- bare W(110), surface W atom (bonded to 10 W, and to 2 C of the adsorbate; 0.1 Å above the adsorbate-free surface's top heavy atom; one of 3 alike) beside the adsorbed product of the step aniline → NHPh* + H* (aniline dissociates at a bond to H), coverage 0.88 per nm²: r2SCAN on r2SCAN+rVV10 geometries (remark: the product may have lower forms) ground-state QTAIM charge of W 0.27 e, W Bader charge (core-hole state, incl. hole charge) -0.33 e, range (max − min) of W 4f7/2 shifts over like atoms in the initial-state approximation 0.17 eV